Computed values

| Formula | Symmetry | Method | Mean Bader basin volume V_Bader of La [Å^3] | Mean Bader basin volume V_Bader of Pt [Å^3] | Mean Bader basin volume V_Bader of Au [Å^3] |
|---|---|---|---|---|---|
| AuLa6Pt5 | C2/m | r²SCAN | 22.0 | 33.0 | 33.5 |